First-principles data

- thermal ALD growth of Rh on the Rh(111) surface with (η5-C5H5)Rh(η4-C4H6), HI and H2 pulsed in that order, doses: 10 Pa for 2 s then 100 Pa for 10 s then 100 Pa for 10 s, with 5 s purges: a mean-field microkinetic model on optB88-vdW//rev-vdW-DF2 (worse than guessing on published processes) (remark: this model missed its lab check; the precursor already loosens a ligand as it lands; the model has no sink for the precursor's carbon, so any that stays limits growth; self-limited growth) net number of Rh atoms deposited per unit area per cycle at 400 °C 1.7 atoms/nm²